Computed values

When a film of F-43m GaAs(111)B on R-3m GaGeTe(0001) is calculated with r2SCAN+rVV10, the work of separation W_sep is 0.362 J m⁻², the minimum atom–atom distance between film and substrate is 2.72 Å and the dipole potential step across the interface is 0.895 eV.

We ran r2SCAN+rVV10 on Ru(0001)/HfSiO4(101) (remark: this method failed a lab check: a work of adhesion's change between two substrates) and found that its work of separation W_sep is 1.39 J m⁻², its W_ad (capped at 2γ_metal) is 1.39 J m⁻² and its angle of contact is 125 degrees.

We ran r2SCAN+rVV10 on a film of Fm-3m Al(110) on I4/mcm CsN3(100) (remark: this method failed a lab check: work of separation) and found that its work of separation W_sep is 0.436 J m⁻².

When a film of Fd-3m ZnCr2O4(100) on C2/m Ga2O3(100) is calculated with r2SCAN+rVV10, the work of separation W_sep is 1.37 J m⁻², the minimum atom–atom distance between film and substrate is 1.91 Å and the dipole potential step across the interface is -0.404 eV.

When a film of P42/m La2Pd2O5(100) on P-3m1 La2O3(0001) is calculated with r2SCAN+rVV10, the work of separation W_sep is 1.14 J m⁻², the minimum atom–atom distance between film and substrate is 2.26 Å and the dipole potential step across the interface is -0.592 eV.

When a film of P-6m2 WN(0001) on Cmce Ga(001) is calculated with r2SCAN+rVV10, the work of separation W_sep is 3.81 J m⁻², the minimum atom–atom distance between film and substrate is 2.61 Å and the contact potential is 1.03 eV.

When a film of F-43m LiZnP(110) on F-43m TbNiSb(110) is calculated with r2SCAN+rVV10, the work of separation W_sep is 1.16 J m⁻², the minimum atom–atom distance between film and substrate is 2.29 Å and the dipole potential step across the interface is 0.0772 eV.

When a film of P6/mmm AlB2(10-11) on I-42m Cu2HgSiTe4(110), lattice match 3 is calculated with r2SCAN+rVV10 (remark: this method failed a lab check: work of separation), the work of separation W_sep is 1.10 J m⁻².

We ran r2SCAN+rVV10 on a film of Pnma LaAsTe(001) on I4/mmm K2HgO2(001) and found that its work of separation W_sep is 0.492 J m⁻², its minimum atom–atom distance between film and substrate is 2.36 Å and its dipole potential step across the interface is 3.57 eV.

When a film of P63/mmc Mg(0001) on R-3m Ca2PI(0001) is calculated with r2SCAN+rVV10 (remark: this method failed a lab check: work of separation), the work of separation W_sep is 0.145 J m⁻².

When a film of F-43m ZnSe(100) on Pmc21 InGaN2(100) [wurtzite (11-20)] is calculated with r2SCAN+rVV10, the work of separation W_sep is 1.55 J m⁻², the minimum atom–atom distance between film and substrate is 1.92 Å and the dipole potential step across the interface is 0.0435 eV.

We ran r2SCAN+rVV10 on a film of P63/mmc Zr2InN(0001) on Pnnm InS(010) (remark: this method failed a lab check: work of separation) and found that its work of separation W_sep is 3.79 J m⁻².

When a film of P6322 BaAl2O4(0001) on P63/mmc MoSe2(0001) is calculated with r2SCAN+rVV10, the work of separation W_sep is 0.431 J m⁻², the minimum atom–atom distance between film and substrate is 2.90 Å and the dipole potential step across the interface is 0.424 eV.

When a film of I41/amd MoB(001) on Pm-3m TmMg(110) is calculated with r2SCAN+rVV10, the work of separation W_sep is 3.47 J m⁻², the minimum atom–atom distance between film and substrate is 2.27 Å and the contact potential is 0.794 eV.

When a film of Pnna BiNbO4(010) on P63/mmc MoSe2(0001) is calculated with r2SCAN+rVV10, the work of separation W_sep is 0.262 J m⁻², the minimum atom–atom distance between film and substrate is 3.39 Å and the dipole potential step across the interface is -0.0326 eV.

When a film of P63mc PbI2(0001) [4H polytype] on P212121 BeO2H2(101) is calculated with r2SCAN+rVV10, the work of separation W_sep is 0.244 J m⁻², the minimum atom–atom distance between film and substrate is 2.83 Å and the dipole potential step across the interface is 0.955 eV.

We ran r2SCAN+rVV10 on a film of I4/m Nb5Se4(110) on R3m Sb2TeSe2(0001) (remark: this method failed a lab check: work of separation) and found that its work of separation W_sep is 0.456 J m⁻².

When Y(0001) on HfC(001) (rock salt structure) is calculated with r2SCAN+rVV10, the work of separation W_sep is 2.66 J m⁻², the W_ad (capped at 2γ_metal) is 2.42 J m⁻², the angle of contact is 0 degrees and the separation between the metal and substrate slabs is 2.35 Å.

We ran r2SCAN+rVV10 on Ba(110)/Ta2C(01−11) and found that its work of separation W_sep is 1.67 J m⁻², its W_ad (capped at 2γ_metal) is 0.798 J m⁻², its angle of contact is 0 degrees and its separation between the metal and substrate slabs is 2.79 Å.

We ran r2SCAN+rVV10 on In(101) on HfO2(110) (polar orthorhombic hafnia structure) (remark: this method failed a lab check: a work of adhesion's change between two substrates) and found that its work of separation W_sep is 0.940 J m⁻², its W_ad (capped at 2γ_metal) is 0.936 J m⁻² and its angle of contact is 35.7 degrees.

When a film of P-3m1 Ge2As2Te5(0001) on Fm-3m PbS(111) is calculated with r2SCAN+rVV10, the work of separation W_sep is 0.343 J m⁻², the minimum atom–atom distance between film and substrate is 3.44 Å and the dipole potential step across the interface is 0.434 eV.

We ran r2SCAN+rVV10 on P21/c MoO2(010) on P4/nmm LaSF(001), fit 2 (remark: this method failed a lab check: work of separation) and found that its work of separation W_sep is 0.835 J m⁻².

We ran r2SCAN+rVV10 on a film of I4/mcm W2B(001) on Fd-3m SrPd2(100) and found that its work of separation W_sep is 3.44 J m⁻², its minimum atom–atom distance between film and substrate is 2.58 Å and its contact potential is 1.31 eV.

We ran r2SCAN+rVV10 on a film of Imma BaAg2(011) on F-43m ZnSe(110) (remark: this method failed a lab check: work of separation) and found that its work of separation W_sep is 0.886 J m⁻².